First-principles data

When ordered In0.25Ga0.75Te0.75S0.25 [P3m1] (at 2 GPa) is calculated with rVV10 (remark: without LO-TO splitting), the maximum zone-center phonon frequency (no LO-TO splitting) is 281 cm-1.

When LiYS2 [I41/amd] is calculated with DFT (PBEsol) (remark: without LO-TO splitting), the maximum zone-center phonon frequency (no LO-TO splitting) is 293 cm-1.

We ran HSE06+D3 on selenium(IV) oxide [Pmc21] (+3% uniaxial strain along [010], other dimensions held) (remark: without LO-TO splitting) and found that its maximum zone-center phonon frequency (no LO-TO splitting) is 962 cm-1.

We ran r²SCAN+rVV10 on Mg2CaI6 [C2/m] (remark: without LO-TO splitting) and found that its maximum zone-center phonon frequency (no LO-TO splitting) is 245 cm-1.

We ran PET-MAD-S 1.6+D3(BJ) (machine-learned potential) on In2AlSb3 [P3m1] (on the lattice of In2GaSb3) (remark: without LO-TO splitting) and found that its maximum zone-center phonon frequency (no LO-TO splitting) is 316 cm-1.

When Sr2TaNO3 [Cmcm] is calculated with DFT (PBEsol) (remark: without LO-TO splitting), the maximum zone-center phonon frequency (no LO-TO splitting) is 980 cm-1.

When Pb4Ge3Sn [R3m] is calculated with DFT (r2SCAN) (remark: without LO-TO splitting), the maximum zone-center phonon frequency (no LO-TO splitting) is 230 cm-1.

We ran hybrid DFT (HSE06) on LiScSn2O6 [R3] (remark: without LO-TO splitting) and found that its maximum zone-center phonon frequency (no LO-TO splitting) is 717 cm-1.

We ran DFT (r2SCAN) on LiClF2 [R-3m] (remark: without LO-TO splitting) and found that its maximum zone-center phonon frequency (no LO-TO splitting) is 492 cm-1.

We ran DFT (PBEsol) on ordered Cs2CdSn0.5Si0.5 [Amm2] (on the lattice of Cs4Zn2SnSi) (remark: without LO-TO splitting) and found that its maximum zone-center phonon frequency (no LO-TO splitting) is 303 cm-1.

When ordered In0.25Ga0.5Al0.25Sb [P3m1] is calculated with DFT (PBEsol) (remark: without LO-TO splitting), the maximum zone-center phonon frequency (no LO-TO splitting) is 309 cm-1.

We ran MACE-MPA-0 (machine-learned potential) on Al3N2As [P3m1] (remark: without LO-TO splitting) and found that its maximum zone-center phonon frequency (no LO-TO splitting) is 771 cm-1.

When FeAuBi3 [P21/m] is calculated with DFT (r2SCAN) (remark: without LO-TO splitting), the maximum zone-center phonon frequency (no LO-TO splitting) is 242 cm-1.

When AlB4N5 [I-4] (at 2 GPa) is calculated with DFT (r2SCAN) (remark: without LO-TO splitting), the maximum zone-center phonon frequency (no LO-TO splitting) is 1055 cm-1.

We ran DFT (r2SCAN) on PbHg2ZnTe4 [P-4m2] (remark: without LO-TO splitting) and found that its maximum zone-center phonon frequency (no LO-TO splitting) is 167 cm-1.

When CrMn2Ga [Fm-3m] (-1.2% biaxial strain in the (001) plane) is calculated with PET-OMat-S (machine-learned potential) (remark: without LO-TO splitting), the maximum zone-center phonon frequency (no LO-TO splitting) is 277 cm-1.